DFT results

| Compound | System | Theory | Remark | Result |
|---|---|---|---|---|
| Si3Ge (P-4m2) with Bi on 6.25% of the Ge sites (7.5×10²⁰ cm⁻³) | ordered alloy, periodic array of neutral dopants, at the undoped r2SCAN lattice, no spin-orbit coupling | r²SCAN | not checked against measurements; the sampled k-points may miss some valleys | E_F relative to the CB edge (undoped host, equal number of excess electrons, jellium countercharge) 0.397 eV |
| P42/mnm SnO₂ containing 5.7×10²⁰ Sb atoms/cm³ in place of 2.08% of the Sn atoms | periodic array of neutral dopants, at the undoped r2SCAN lattice, no spin-orbit coupling | TASK on r2SCAN geometries | not checked against measurements | Fermi level position above the CBM 0.809 eV |
| InGaZnO4 (R3m) with Ge on 11.1% of the In sites (1.4×10²¹ cm⁻³) | crystal with Ga and Zn in separate layers, periodic array of neutral dopants, at the undoped r2SCAN lattice, no spin-orbit coupling | LAK on r2SCAN geometries | not checked against measurements | E_F relative to the CB edge (undoped host, equal number of excess electrons, jellium countercharge) 1.312 eV |
| Si3Ge (P-4m2) with Sb on 0.694% of the Si sites (2.5×10²⁰ cm⁻³) | ordered alloy, periodic array of neutral dopants, site beside 2 Si and 2 Ge, at the undoped r2SCAN lattice, site symmetry mm2, no spin-orbit coupling | r²SCAN | not checked against measurements; another form is close in energy, and other methods may prefer it; the sampled k-points may miss some valleys | E_F relative to the CB edge (undoped host, equal number of excess electrons, jellium countercharge) 0.252 eV |
| Te-substituted 3C-SiC (F-43m, 0.926% of the Si sublattice, dopant concentration 4.5×10²⁰ cm⁻³) | periodic array of neutral dopants, at the undoped r2SCAN lattice, no spin-orbit coupling | TASK on r2SCAN geometries | not checked against measurements | E_F relative to the CB edge (undoped host, equal number of excess electrons, jellium countercharge) 0.502 eV |
| GaAs (F-43m) at 6.25% Ge occupancy of the Ga site (1.4×10²¹ Ge atoms per cm³) | periodic array of neutral dopants, at the undoped r2SCAN lattice, no spin-orbit coupling | r²SCAN | not checked against measurements; the sampled k-points may miss some valleys | E_F relative to the CB edge (undoped host, equal number of excess electrons, jellium countercharge) 0.868 eV |
| tetragonal SnO₂ (P42/mnm) with 4.17% of the Sn atoms replaced by P (1.1×10²¹ cm⁻³) | periodic array of neutral dopants, at the undoped r2SCAN lattice, no spin-orbit coupling | TASK on r2SCAN geometries | not checked against measurements | height of the Fermi level above the conduction band bottom for rigid-band doping of the pure crystal to the same free-electron density 1.210 eV; N(E_F) of the undoped host with rigid bands filled to the same electron concentration 1.8e+21 per eV per cm³ |
| ZnO (space group P63mc) doped with 1.2×10²¹ cm⁻³ F (2.78% of the O sublattice) | periodic array of neutral dopants, at the undoped r2SCAN lattice, no spin-orbit coupling | HSE06 on r2SCAN geometries | not checked against measurements | E_F relative to the CB edge (undoped host, equal number of excess electrons, jellium countercharge) 1.214 eV |
| Sb-substituted SiGe (F-43m, 3.12% Sb occupancy on the Ge site, 7.3×10²⁰ cm⁻³) | ordered alloy, periodic array of neutral dopants, at the undoped r2SCAN lattice, no spin-orbit coupling | TASK on r2SCAN geometries | not checked against measurements | E_F relative to the CB edge (undoped host, equal number of excess electrons, jellium countercharge) 0.239 eV |
| ZnO (P63mc) with Lu on 2.78% of the Zn sites (1.2×10²¹ cm⁻³) | periodic array of neutral dopants, at the undoped r2SCAN lattice, no spin-orbit coupling | LAK on r2SCAN geometries | not checked against measurements | Fermi level position above the CBM 1.165 eV |
| 3C-SiC (F-43m) with Bi on 1.56% of the Si sites (7.6×10²⁰ cm⁻³) | periodic array of neutral dopants, at the undoped r2SCAN lattice, no spin-orbit coupling | HSE06 on r2SCAN geometries | not checked against measurements | E_F relative to the CB edge (undoped host, equal number of excess electrons, jellium countercharge) 0.436 eV |
| As-doped Si (Fd-3m, 7.7×10²⁰ cm⁻³, 1.56 at.% substitutional As) | periodic array of neutral dopants, at the undoped r2SCAN lattice, no spin-orbit coupling | TASK on r2SCAN geometries | not checked against measurements | E_F relative to the CB edge (undoped host, equal number of excess electrons, jellium countercharge) 0.248 eV |
| Se-substituted InAs (F-43m, 3.12% Se occupancy on the As site, 5.6×10²⁰ cm⁻³) | periodic array of neutral dopants, at the undoped r2SCAN+rVV10 lattice, no spin-orbit coupling | r²SCAN | not checked against measurements | height of the Fermi level above the conduction band bottom for rigid-band doping of the pure crystal to the same free-electron density 1.313 eV; N(E_F) of the undoped host with rigid bands filled to the same electron concentration 3.1e+21 per eV per cm³ |
| ZnO (P63mc) with Ge on 2.08% of the Zn sites (8.8×10²⁰ cm⁻³) | periodic array of neutral dopants, at the undoped r2SCAN lattice, no spin-orbit coupling | r²SCAN | not checked against measurements | height of the Fermi level above the conduction band bottom for rigid-band doping of the pure crystal to the same free-electron density 1.471 eV; N(E_F) of the undoped host with rigid bands filled to the same electron concentration 2.6e+21 per eV per cm³ |
| GaAs (F-43m) at 6.25% Sn occupancy of the Ga site (1.4×10²¹ Sn atoms per cm³) | periodic array of neutral dopants, at the undoped r2SCAN lattice, no spin-orbit coupling | LAK on r2SCAN geometries | not checked against measurements; the Fermi level is uncertain; the sampled k-points may miss some valleys | Fermi level position above the CBM 0.664 eV |
| InGaZnO4 (R3m) with Hf on 25% of the Ga sites (3.1×10²¹ cm⁻³) | crystal with Ga and Zn in separate layers, periodic array of neutral dopants, at the undoped r2SCAN lattice, no spin-orbit coupling | TASK on r2SCAN geometries | not checked against measurements; the Fermi level is uncertain | Fermi level position above the CBM 1.860 eV |
| Si3Ge (P-4m2) with As on 2.08% of the Si sites (7.5×10²⁰ cm⁻³) | ordered alloy, periodic array of neutral dopants, site beside 2 Si and 2 Ge, at the undoped r2SCAN lattice, site symmetry mm2, no spin-orbit coupling | r²SCAN | not checked against measurements; another form is close in energy, and other methods may prefer it | height of the Fermi level above the conduction band bottom for rigid-band doping of the pure crystal to the same free-electron density 0.403 eV; N(E_F) of the undoped host with rigid bands filled to the same electron concentration 4.2e+21 per eV per cm³ |
| InGaZnO4 (R3m) with Zr on 25% of the Ga sites (3.1×10²¹ cm⁻³) | crystal with Ga and Zn in separate layers, periodic array of neutral dopants, at the undoped r2SCAN lattice, no spin-orbit coupling | LAK on r2SCAN geometries | not checked against measurements; the Fermi level is uncertain | Fermi level position above the CBM 1.860 eV |
| Te-substituted InAs (F-43m, 1.56% Te occupancy on the As site, 2.8×10²⁰ cm⁻³) | periodic array of neutral dopants, at the undoped r2SCAN+rVV10 lattice, no spin-orbit coupling | r²SCAN | not checked against measurements | height of the Fermi level above the conduction band bottom for rigid-band doping of the pure crystal to the same free-electron density 1.201 eV; N(E_F) of the undoped host with rigid bands filled to the same electron concentration 1.8e+21 per eV per cm³ |
| Ge-doped In₂O₃ (Ia-3, 6.25% of In sites substituted, 1.9×10²¹ cm⁻³) | periodic array of neutral dopants, site beside 6 O, at the undoped r2SCAN lattice, site symmetry -3, no spin-orbit coupling | r²SCAN | not checked against measurements; another form is close in energy, and other methods may prefer it | E_F relative to the CB edge (undoped host, equal number of excess electrons, jellium countercharge) 1.702 eV |
| zinc-blende SiC (3C, F-43m) with 6.25% Bi substitution on the Si sublattice (3.0×10²¹ dopants/cm³) | periodic array of neutral dopants, at the undoped r2SCAN lattice, no spin-orbit coupling | TASK on r2SCAN geometries | not checked against measurements | height of the Fermi level above the conduction band bottom for rigid-band doping of the pure crystal to the same free-electron density 1.031 eV; N(E_F) of the undoped host with rigid bands filled to the same electron concentration 5.2e+21 per eV per cm³ |
| Ge-site P-doped Si₃Ge (P-4m2, P/(P+Ge) = 1.56%, N_P = 1.9×10²⁰ cm⁻³) | ordered alloy, periodic array of neutral dopants, at the undoped r2SCAN lattice, no spin-orbit coupling | LAK on r2SCAN geometries | not checked against measurements; the sampled k-points may miss some valleys | Fermi level position above the CBM 0.202 eV |
| tetragonal SnO₂ (P42/mnm) with 4.17% of the Sn atoms replaced by Nb (1.1×10²¹ cm⁻³) | periodic array of neutral dopants, at the undoped r2SCAN lattice, no spin-orbit coupling | TASK on r2SCAN geometries | not checked against measurements; dopant states pin the Fermi level, so the carrier count is an estimate | height of the Fermi level above the conduction band bottom for rigid-band doping of the pure crystal to the same free-electron density 0.275 eV; N(E_F) of the undoped host with rigid bands filled to the same electron concentration 5.3e+20 per eV per cm³ |
| 3C-SiC (F-43m) with As on 1.56% of the C sites (7.6×10²⁰ cm⁻³) | periodic array of neutral dopants, at the undoped r2SCAN lattice, no spin-orbit coupling | r²SCAN | not checked against measurements | E_F relative to the CB edge (undoped host, equal number of excess electrons, jellium countercharge) 0.422 eV |